Simulation summary

TASK gives C_O + H near the interface of amorphous HfO2 on amorphous In3GaZn2O8 (in the amorphous In3GaZn2O8, 0.5 Å away from interface 1) (remark: one site in one model; the glass itself may hold the carrier; the passivant doesn't stay bonded at the defect; includes a wider rearrangement of the stack; the same calculation in HSE06 missed its lab check) a (+3/-1) charge transition level above the VBM of amorphous In3GaZn2O8 of 1.48 eV. TASK predicts that C_O + H near the interface of amorphous Al2O3 on amorphous In3GaZn2O8 (in the amorphous Al2O3, 0.3 Å away from interface 1) (remark: one site in one model; one charge is only metastable; includes a wider rearrangement of the stack; its depth differs with its charge; the same calculation in HSE06 missed its lab check) has a (+3/+2) charge transition level above the VBM of amorphous In3GaZn2O8 of 3.20 eV.